When TaSi₃C₄ (space group P3m1, trigonal) is calculated with DFT (r2SCAN), the density of states within about 0.4 eV of the Fermi level is 0.134 states/eV per atom.

When CuZn₂O₃ (space group Imm2, orthorhombic) is calculated with SevenNet-l3i5 (machine-learned potential), the lowest optical phonon at the zone centre (negative if imaginary) is 77.18 cm⁻¹.